We ran rev-vdW-DF2 on TiMo₇ intermetallic (C2/m, no. 12) (-3% [001] uniaxial strain, lateral dimensions fixed) and found that its calculated band gap is 0.00 eV. We ran DFT-PBE on hafnium niobium vanadium oxide (HfNbV₂O₈) (C2/m, no. 12) ((100)-plane biaxial strain: +1.2%) and found that its net magnetic moment is 0.25 μB/atom. When barium lead tin oxide (BaPbSn₂O₆) (P4/mmm, no. 123) ((001)-plane biaxial strain: -0.8%) is calculated with DFT-PBE, the volume is 14.2 Å³/atom. We ran PET-OMat-S (machine-learned potential) on CoAu₂Ag intermetallic (C2/m, no. 12) (+1.6% strain applied along the [100] axis) and found that its energy relative to the unstrained cell is 0.782 meV/atom and its uniaxial stress, positive in tension is 0.918 GPa. We ran PBE+D3 on Cd₃SeTe₂ (P3m1, no. 156) (P = 1.5 GPa) (remark: without LO-TO splitting) and found that its highest zone-center phonon frequency is 192 cm-1. We ran DFT-r2SCAN on gallium chloride (Ga₄Cl₇) (R3̄m, no. 166) (P = 4 GPa) and found that its change in volume is -15.43 %. When Pd2GeBi (Cm) is calculated with revTPSS, the density of states within about 0.2 eV of the Fermi level is 0.352 states/eV per atom. When NaCdSb (Pnma) (-1.2% biaxial strain in the (100) plane) is calculated with r2SCAN+D3(BJ), the volume is 25.8 Å³/atom.